Relaxed structures from a DFT study of these cases:
- solid Yb(C12H26N5)(C5H5)2 (C12H26N5 has SMILES CC(C)N=C(N=C(N(C)C)N(C)C)[N-]C(C)C); molecular crystal
- gaseous Yb(C12H26N5)(C5H5)2 (C12H26N5 has SMILES CC(C)N=C(N=C(N(C)C)N(C)C)[N-]C(C)C)

They can include metastable forms, forms that only their symmetry keeps from distorting, and reference structures, such as a clean host or a free molecule. Many lattices were held, and may come from another functional.

The crystal (Yb(C12H26N5)(C5H5)2), relaxed in rev-vdW-DF2 with the lattice free:
{"group": "P-1", "cell": {"a": 9.55, "b": 10.118, "c": 12.861, "alpha": 73.85, "beta": 69.84, "gamma": 86.35}, "sites": [["C", "2i", 0.0181, 0.6897, 0.1616], ["C", "2i", 0.0495, 0.123, 0.1455], ["C", "2i", 0.0756, 0.9808, 0.7685], ["C", "2i", 0.0819, 0.5534, 0.7543], ["C", "2i", 0.0854, 0.262, 0.2627], ["C", "2i", 0.1351, 0.5126, 0.0661], ["C", "2i", 0.1384, 0.3777, 0.3903], ["C", "2i", 0.1539, 0.303, 0.5069], ["C", "2i", 0.1561, 0.0603, 0.0539], ["C", "2i", 0.2145, 0.9394, 0.4383], ["C", "2i", 0.2367, 0.5101, 0.3369], ["C", "2i", 0.2454, 0.8761, 0.3477], ["C", "2i", 0.2993, 0.4061, 0.7574], ["C", "2i", 0.3143, 0.6, 0.5891], ["C", "2i", 0.3531, 0.9725, 0.4449], ["C", "2i", 0.3751, 0.8505, 0.8894], ["C", "2i", 0.3936, 0.7428, 0.8354], ["C", "2i", 0.4028, 0.8699, 0.2981], ["C", "2i", 0.4618, 0.8225, 0.9626], ["C", "2i", 0.4675, 0.3042, 0.0445], ["C", "2i", 0.4693, 0.9288, 0.3588], ["C", "2i", 0.4903, 0.6464, 0.8773], ["H", "2i", 0.0041, 0.7877, 0.8971], ["H", "2i", 0.0159, 0.2394, 0.9074], ["H", "2i", 0.0204, 0.4065, 0.4061], ["H", "2i", 0.0275, 0.069, 0.7216], ["H", "2i", 0.0551, 0.2984, 0.7549], ["H", "2i", 0.0825, 0.2087, 0.5474], ["H", "2i", 0.0972, 0.0214, 0.0078], ["H", "2i", 0.1046, 0.9573, 0.4948], ["H", "2i", 0.1137, 0.41, 0.0604], ["H", "2i", 0.1233, 0.3703, 0.5652], ["H", "2i", 0.1335, 0.7205, 0.1478], ["H", "2i", 0.1375, 0.0203, 0.8126], ["H", "2i", 0.143, 0.5895, 0.9841], ["H", "2i", 0.154, 0.9321, 0.7058], ["H", "2i", 0.1633, 0.8378, 0.3208], ["H", "2i", 0.1989, 0.5828, 0.3901], ["H", "2i", 0.2123, 0.9727, 0.0944], ["H", "2i", 0.2322, 0.3679, 0.8489], ["H", "2i", 0.2366, 0.5619, 0.2495], ["H", "2i", 0.2434, 0.1364, 0.9903], ["H", "2i", 0.2438, 0.5146, 0.0783], ["H", "2i", 0.2458, 0.6703, 0.5467], ["H", "2i", 0.2707, 0.2734, 0.4952], ["H", "2i", 0.3081, 0.9402, 0.8758], ["H", "2i", 0.3273, 0.3184, 0.7191], ["H", "2i", 0.3393, 0.7346, 0.7752], ["H", "2i", 0.3531, 0.4857, 0.3311], ["H", "2i", 0.3673, 0.0219, 0.506], ["H", "2i", 0.3784, 0.5363, 0.533], ["H", "2i", 0.3924, 0.3535, 0.9993], ["H", "2i", 0.3941, 0.6634, 0.602], ["H", "2i", 0.4049, 0.4518, 0.7511], ["H", "2i", 0.4113, 0.0595, 0.6591], ["H", "2i", 0.4615, 0.8265, 0.2266], ["H", "2i", 0.4716, 0.8862, 0.0158], ["H", "2i", 0.473, 0.4483, 0.1467], ["N", "2i", 0.0141, 0.547, 0.159], ["N", "2i", 0.0535, 0.6843, 0.7264], ["N", "2i", 0.1365, 0.1675, 0.2032], ["N", "2i", 0.1769, 0.2861, 0.3161], ["N", "2i", 0.22, 0.5102, 0.6977], ["Yb", "2i", 0.3446, 0.133, 0.2484]]}

A free molecule (22 C, 36 H, 5 N and 1 Yb atoms), relaxed in rev-vdW-DF2:
64
pbc="F F F"
H -4.122 3.132 -2.108
H -3.418 3.155 -3.753
H -2.496 3.818 -2.372
H -2.99 -0.343 -2.561
H -4.063 0.715 -3.531
H -4.269 0.601 -1.752
H -0.207 2.559 0.467
H 0.6 3.845 -0.476
H 1.227 2.163 -0.521
H 0.969 2.686 -3.029
H -0.09 4.122 -2.929
H -0.687 2.618 -3.698
H -0.668 -0.101 4.013
H -1.817 1.251 4.189
H -0.187 1.543 3.518
H -3.144 -0.587 1.175
H -3.592 0.061 2.78
H -2.497 -1.345 2.659
H 0.154 -2.855 -2.072
H -0.343 -2.034 -3.579
H -1.317 -1.852 -2.089
H 2.576 0.042 -2.308
H 2.041 -1.038 -3.627
H 2.468 -1.715 -2.032
H -1.896 1.508 1.695
H 0.115 0.169 -2.598
H 4.063 -1.667 3.212
H 4.619 -1.173 0.617
H 2.383 0.252 4.089
H 3.291 1.062 -0.107
H 1.902 1.94 2.037
H 3.27 -3.893 1.617
H 1.842 -3.272 3.824
H 1.582 -3.928 -0.485
H -0.729 -2.916 3.077
H -0.888 -3.292 0.414
N -1.621 0.599 -0.661
C -1.563 1.571 -1.525
N -2.589 1.713 -2.446
N -0.573 2.538 -1.6
N -0.487 -0.017 1.336
N 0.528 -0.508 -0.636
C -3.183 3.024 -2.685
C -3.529 0.61 -2.575
C 0.312 2.781 -0.474
C -0.076 3.019 -2.881
C -1.028 0.832 3.547
C -2.775 -0.387 2.191
C -0.292 -1.936 -2.481
C 1.991 -0.86 -2.541
C -1.559 0.549 2.141
C 0.541 -0.71 -2.076
C -0.526 0.06 -0.007
C 3.678 -0.838 2.623
C 3.963 -0.583 1.256
C 2.791 0.168 3.082
C 3.268 0.598 0.878
C 2.543 1.061 2.003
C 2.202 -3.686 1.651
C 1.452 -3.356 2.811
C 1.313 -3.702 0.545
C 0.099 -3.174 2.419
C 0.012 -3.384 1.019
Yb 1.43 -1.211 1.328
